Calculated properties

crystal	symmetry	case	method	remark	surface energy σ [J/m^2]
Hf2MoPd	No. 225	(111) surface	r2SCAN+rVV10	-	2.7
CsCuH2S2	No. 14	(100) surface	r2SCAN+rVV10	perhaps lowered by a distortion	0.2